Calculated properties

DFT-HSE06 predicts that the (001) surface of HfVO4 [P21] (5.0 Å film) has an E_vac − E_VBM of 4.60 eV.